Computed values

wurtzite CdS in P63mc was studied in r2SCAN+D3(BJ)-ATM, where its min. optical phonon freq. at Γ (imag. as negative) equals 40.99 cm⁻¹, its mean clamped-ion dielectric constant equals 5.393 and its zero-frequency electronic refractive index (directional average) equals 2.322. As measured, it has an electronic permittivity of 5.3 (hexagonal, 298 K) and a refractive index of 2.506 (greenockite, at 589 nm, anisotropic crystal).
Within DFT-r2SCAN, Ba4AgAu3Sb4 in C2 is found to have a mean density of states in a window of roughly ±0.4 eV centred on E_F of 0.175 states/eV per atom and an enthalpy of mixing ΔH_mix from the I41md end members BaAgSb and BaAuSb of 1.343 meV per atom.